- Tb7IrBr12 (space group R-3), 193Ir Mössbauer spectrum: r2SCAN+rVV10 isomer shift at Ir nuclei with respect to a metallic Ir absorber 3.58 mm/s
- K4Y3ThS8 (space group R-3m): r2SCAN+rVV10 real part of the dielectric function at 633 nm 3.7, imaginary dielectric function ε_2(633 nm) 0.19